First-principles data

## hexagonal GeO₂, Feᵢ center, minimum-energy geometry along the jump path
DFT (PBEsol) results
remark: a rival form or path lies close; not checked against measurements
relaxation volume (charge +2, Fermi level at the valence band top): 3.2 Å³
relaxation volume (charge +2, Fermi level at the conduction band bottom): 13.2 Å³

## HfO₂ (Pca2₁), nearest-neighbor Ta(Hf)–La(Hf) pair, lowest-energy configuration for each charge state
HSE06 hybrid DFT results
remark: not checked against measurements
relaxation volume (charge -3, Fermi level at the valence band top): 17.8 Å³
relaxation volume (charge -3, Fermi level at the conduction band bottom): 13.6 Å³

## monoclinic ZrO₂, nearest-neighbor Ti(Zr)–Mg(Zr) pair, lowest-energy configuration for each charge state
HSE06 hybrid DFT results
remark: not checked against measurements
relaxation volume (charge -2, Fermi level at the valence band top): -4.2 Å³
relaxation volume (charge -2, Fermi level at the conduction band bottom): -3.1 Å³
slope of the formation energy with tensile biaxial strain in the (001) plane (charge -2, Fermi level at the valence band top): 37 meV/%
slope of the formation energy with tensile strain under uniaxial stress along [100] (charge -2, Fermi level at the valence band top): -46 meV/%

## 4H-SiC (P6₃mc), nearest-neighbor S(C)–Be(Si) pair, lowest-energy configuration for each charge state
r2SCAN meta-GGA results
remark: not checked against measurements
relaxation volume (charge 0): 6.8 Å³
slope of the formation energy with tensile biaxial strain in the (001) plane (charge 0): -174 meV/%
slope of the formation energy with tensile strain under uniaxial stress along [100] (charge 0, minimum over orientations): -75 meV/%
slope of the formation energy with tensile strain under uniaxial stress along [100] (charge 0, maximum over orientations): -67 meV/%

## cubic InP (F-43m), nearest-neighbor Hᵢ–Si(In) pair, lowest-energy configuration for each charge state
r2SCAN meta-GGA results
remark: the pair may not be bound
relaxation volume (charge +2, Fermi level at the valence band top): 0.5 Å³
relaxation volume (charge +2, Fermi level at the conduction band bottom): 27.8 Å³
slope of the formation energy with tensile biaxial strain in the (001) plane (charge +2, Fermi level at the valence band top, minimum over orientations): -27 meV/%
slope of the formation energy with tensile biaxial strain in the (001) plane (charge +2, Fermi level at the valence band top, maximum over orientations): 11 meV/%
slope of the formation energy with tensile strain under uniaxial stress along [110] (charge +2, Fermi level at the valence band top, minimum over orientations): -37 meV/%
slope of the formation energy with tensile strain under uniaxial stress along [110] (charge +2, Fermi level at the valence band top, maximum over orientations): 9 meV/%

## cubic Y2O3 (Ia-3), Al on Y's site next to interstitial O, in its lowest form at each charge
HSE06 hybrid DFT results
remark: not checked against measurements
relaxation volume (charge 0): -6.9 Å³
slope of the formation energy with tensile biaxial strain in the (001) plane (charge 0, minimum over orientations): 40 meV/%
slope of the formation energy with tensile biaxial strain in the (001) plane (charge 0, maximum over orientations): 80 meV/%
slope of the formation energy with tensile strain under uniaxial stress along [110] (charge 0, minimum over orientations): -3 meV/%
slope of the formation energy with tensile strain under uniaxial stress along [110] (charge 0, maximum over orientations): 53 meV/%

## bixbyite In2O3 (Ia-3), Ag on In's site, in its lowest form at each charge
HSE06 hybrid DFT results
remark: not checked against measurements
relaxation volume (charge 0): 1.0 Å³
slope of the formation energy with tensile biaxial strain in the (001) plane (charge 0, minimum over orientations): -38 meV/%
slope of the formation energy with tensile biaxial strain in the (001) plane (charge 0, maximum over orientations): 7 meV/%
slope of the formation energy with tensile strain under uniaxial stress along [110] (charge 0, minimum over orientations): -61 meV/%
slope of the formation energy with tensile strain under uniaxial stress along [110] (charge 0, maximum over orientations): 66 meV/%

## C (Fd-3m), Mg on C's site next to interstitial H, in its lowest form at each charge
HSE06 hybrid DFT results
relaxation volume (charge -1, Fermi level at the valence band top): 12.9 Å³
relaxation volume (charge -1, Fermi level at the conduction band bottom): 12.0 Å³
slope of the formation energy with tensile biaxial strain in the (001) plane (charge -1, Fermi level at the valence band top, minimum over orientations): -677 meV/%
slope of the formation energy with tensile biaxial strain in the (001) plane (charge -1, Fermi level at the valence band top, maximum over orientations): -640 meV/%
slope of the formation energy with tensile strain under uniaxial stress along [110] (charge -1, Fermi level at the valence band top, minimum over orientations): -410 meV/%
slope of the formation energy with tensile strain under uniaxial stress along [110] (charge -1, Fermi level at the valence band top, maximum over orientations): -223 meV/%

## HfSiO₄ (I4₁/amd), nearest-neighbor Hᵢ–Al(Si) pair, lowest-energy configuration for each charge state
HSEsol results
remark: not checked against measurements
relaxation volume (charge +1, Fermi level at the valence band top): 5.7 Å³
relaxation volume (charge +1, Fermi level at the conduction band bottom): 9.3 Å³

## Si-I, nearest-neighbor Te(Si)–Se(Si) pair, lowest-energy configuration for each charge state
DD-r²SCAN results
relaxation volume (charge +2, Fermi level at the valence band top): 18.7 Å³
relaxation volume (charge +2, Fermi level at the conduction band bottom): 13.2 Å³
slope of the formation energy with tensile biaxial strain in the (001) plane (charge +2, Fermi level at the valence band top): -146 meV/%
slope of the formation energy with tensile strain under uniaxial stress along [110] (charge +2, Fermi level at the valence band top, minimum over orientations): -108 meV/%
slope of the formation energy with tensile strain under uniaxial stress along [110] (charge +2, Fermi level at the valence band top, maximum over orientations): -29 meV/%

## wurtzite GaN (P6₃mc), nearest-neighbor Gaᵢ–P(N) pair, lowest-energy configuration for each charge state
DD-r²SCAN results
remark: not checked against measurements
relaxation volume (charge +3, Fermi level at the valence band top): 28.1 Å³
relaxation volume (charge +3, Fermi level at the conduction band bottom): 46.2 Å³
slope of the formation energy with tensile biaxial strain in the (001) plane (charge +3, Fermi level at the valence band top): -627 meV/%
slope of the formation energy with tensile strain under uniaxial stress along [100] (charge +3, Fermi level at the valence band top, minimum over orientations): -223 meV/%
slope of the formation energy with tensile strain under uniaxial stress along [100] (charge +3, Fermi level at the valence band top, maximum over orientations): -205 meV/%

## hexagonal La₂O₃ (P-3m1), nearest-neighbor Ge(La)–Al(La) pair, lowest-energy configuration for each charge state
HSE06 hybrid DFT results
remark: not checked against measurements
relaxation volume (charge -1, Fermi level at the valence band top): -6.9 Å³
relaxation volume (charge -1, Fermi level at the conduction band bottom): -7.7 Å³
slope of the formation energy with tensile biaxial strain in the (001) plane (charge -1, Fermi level at the valence band top): 313 meV/%
slope of the formation energy with tensile strain under uniaxial stress along [100] (charge -1, Fermi level at the valence band top, minimum over orientations): 27 meV/%
slope of the formation energy with tensile strain under uniaxial stress along [100] (charge -1, Fermi level at the valence band top, maximum over orientations): 66 meV/%